Calculated properties

amorphous SiO₂ with 4.1 OH/nm², reaction O-H* + Si(nBu)(OH)3 → O-Si(nBu)(OH)2* + H2O (Si(nBu)(OH)3 = butyltrihydroxysilane), 1.45 nm² cell, gas at 10 Pa
functional: transition-state theory on HSE06-D3(BJ)//r²SCAN+rVV10
remark: r2SCAN+rVV10 missed its lab check on sticking probabilities; one patch of a glass that a learned potential made; the slab has a lower form; with estimated vibrations
activation energy for reaction out of the adsorbed state from the Arrhenius equation at 250 °C: 1.25 eV
log10(k_rev/s⁻¹) at 250 °C: -2.9
log10 of the reactive sticking coefficient at 250 °C: -6.8

dimerized Ge(100)-(2×1) surface saturated with one H atom per dimer atom, reaction Ge-H* + Si2H6 → Ge-SiH2(SiH3)* + H2, 1.28 nm² cell, gas at 10 Pa
functional: transition-state theory on rev-vdW-DF2//r²SCAN+rVV10
remark: this method missed its lab check on sticking probabilities; other bonds change too
activation energy for reaction out of the adsorbed state from the Arrhenius equation at 250 °C: 1.50 eV
log10[k(250 °C)/s⁻¹] for the adsorbed precursor state reacting: -1.3
log10(k_rev/s⁻¹) at 250 °C: -5.5
log10 of the reactive sticking coefficient at 250 °C: -14.5

amorphous Ta₂O₅ with 4.7 OH·nm⁻² following the surface reaction O-H* + Mo(C₆H₆)₂ → O-Mo(C₆H₆)(C₆H₆·H)*, reaction Mo(C6H6)(C6H6·H)* + H2 → Mo(C6H6·H)(H2)* + C6H6 (with the co-reactant's H-H bond parted), 1.27 nm² cell, gas at 10 Pa
functional: transition-state theory on HSE06-D3(BJ)//r²SCAN+rVV10
remark: not checked against measurements; a lower path may exist; from a constrained structure, not a true saddle; one patch of a glass that a learned potential made; the slab has a lower form; with estimated vibrations
activation energy for reaction out of the adsorbed state from the Arrhenius equation at 250 °C: 0.92 eV
log10[k(250 °C)/s⁻¹] for the adsorbed precursor state reacting: 2.7
log10 of the reactive sticking coefficient at 250 °C: -10.2

(0001)-oriented 4H-SiC whose topmost Si atoms each carry one chemisorbed H, reaction Si-H* + Hf(NEtMe)4 → Si-Hf(NEtMe)3* + HNEtMe (Hf(NEtMe)4 = tetrakis(ethylmethylamido)hafnium), 1.56 nm² cell, gas at 10 Pa
functional: transition-state theory on r²SCAN+rVV10
remark: this method missed its lab check on sticking probabilities; a lower path may exist; on the hexagonally stacked one of this polytype's two terraces; the saddle may be that of another motion
activation energy for reaction out of the adsorbed state from the Arrhenius equation at 250 °C: 1.83 eV
log10(ν / s⁻¹) of the reaction out of the adsorbed state at 250 °C: 10.2
log10[k(250 °C)/s⁻¹] for the adsorbed precursor state reacting: -7.5
log10(k_rev/s⁻¹) at 250 °C: 2.1
log10 of the reactive sticking coefficient at 250 °C: -21.2